BaBeO<sub>4</sub>Ti (Cm, monoclinic) / r2SCAN meta-GGA / splitting of the top two valence bands: 0.07 eV
CdF<sub>7</sub>NaZn<sub>2</sub> (Imma, orthorhombic) / r2SCAN meta-GGA / splitting of the top two valence bands: 0.17 eV